First-principles data

BaClH3Mg (102) surface (space group Pnma, no. 62) | r2SCAN | E_vac − E_VBM: 5.32 eV
Ni7Si16 (space group Fm-3m, no. 225), without spin polarization | r2SCAN | heat of formation: -0.26 eV per atom
Co2GaGeSc4 (space group P4/mmm, no. 123) | r2SCAN | ρ: 5.28 g/cm³ | energy above the lowest-energy combination of other phases: 60 meV atom⁻¹ | cohesive energy: 4.59 eV per atom | density of states at the Fermi level: 0.34 per eV per atom
Al6H2Na8O27Si6 (space group P1, no. 1) | r2SCAN | heat of formation: -2.72 eV per atom